First-principles data

We ran mTASK on a (11-20) slab of lithium gold hydride (LiAuH2) [R-3m, No. 166] (7.8 Å film) and found that its ionization potential (IP) is 4.80 eV.
We ran PBEsol+D3(BJ) on a sheet of InSbSe [Cm] (2 layers) (remark: doubtful) and found that its ionization potential (IP) is 4.63 eV.
We ran BEEF-vdW on an isolated sheet of H2S2Sr [P-3m1, No. 164] (2 layers) and found that its ionization potential (IP) is 5.62 eV.
When the (001) surface of TlCl [Fm-3m] (12.7 Å film) is calculated with SCAN, the ionization potential (IP) is 5.89 eV.
When an isolated sheet of 2H-MoSSe [P6_3mc, No. 186] (3 layers) is calculated with r²SCAN+D3(BJ) (remark: doubtful), the ionization potential (IP) is 6.02 eV.
When the (110) surface of La2Ti2O7 [C2/m] (5.8 Å film) is calculated with HISS, the ionization potential (IP) is 7.61 eV.
We ran PBEsol on the (010) surface of Sc2S3 [Fddd] (5.1 Å film) and found that its ionization potential (IP) is 5.74 eV.
When an isolated sheet of cadmium iodide (CdI2) is calculated with GAM, the ionization potential (IP) is 6.29 eV.
We ran HISS on a (111) slab of cesium manganese bromide (Cs2MnBr6) [Fm-3m, No. 225] (12.2 Å film) and found that its ionization potential (IP) is 7.23 eV.
When a (010) slab of lead tin sulfide (Pb2SnS3) [Pmmn, No. 59] (12.4 Å film) is calculated with HISS, the ionization potential (IP) is 4.77 eV.
We ran HSE12 on an isolated sheet of Mo2SeTe3 [P2/m, No. 10] (2 layers) and found that its ionization potential (IP) is 5.54 eV.
When the (111) surface of Mg8SiSn3 [Pm-3m] (11.5 Å film) is calculated with HSE06, the ionization potential (IP) is 3.54 eV.
We ran SCAN+rVV10 on a film, in (001) orientation, of magnesium zirconium nitride (MgZrN2) (about 11 Å thick ({11-20} on the underlying hexagonal axes)) and found that its ionization potential (IP) is 3.80 eV.
We ran LDA on a (010) slab of bismuth gallium oxide (BiGaO3) [Pmc2_1, No. 26] (11.8 Å film) and found that its ionization potential (IP) is 5.86 eV.
We ran PBEsol on an OSeZn2(110) slab [I-42d, No. 122] (5.4 Å film) and found that its ionization potential (IP) is 5.75 eV.
We ran r²SCAN on a (11-20) slab of thallium cadmium indium bromide (TlCdInBr6) [P312, No. 149] (10.5 Å film) and found that its ionization potential (IP) is 7.26 eV.
We ran HSE12s on an isolated sheet of At [Cmce, No. 64] (3 layers) and found that its ionization potential (IP) is 6.15 eV.
When a (110) slab of silver manganese bromide (AgMnBr3) [C2/m, No. 12] (11.5 Å film) is calculated with HISS, the ionization potential (IP) is 8.00 eV.
When a (010) slab of scandium palladium phosphide (ScPdP) [Pnma, No. 62] (7.6 Å film) is calculated with vdW-DF-C09, the ionization potential (IP) is 4.12 eV.
We ran HSE06 on an Al2AsBP2(100) slab [I-4m2, No. 119] (3.6 Å film) and found that its ionization potential (IP) is 5.65 eV.
When an isolated sheet of Ge2PtS2Te2 [C2/m, No. 12] (3 layers) is calculated with BEEF-vdW, the ionization potential (IP) is 5.84 eV.
We ran PBEsol on a (010) slab of rubidium thallium bromide (Rb2TlBr3) [Immm, No. 71] (10.1 Å film) and found that its ionization potential (IP) is 5.43 eV.
When a cristobalite-type GeO2(100) slab [P4_12_12, No. 92] (12.5 Å film) is calculated with PBEsol, the ionization potential (IP) is 8.16 eV.
We ran sX-LDA on a sheet of Pt2S3Se [P21/m] (2 layers) (remark: doubtful: this k-mesh is coarse for a metal) and found that its ionization potential (IP) is 6.02 eV.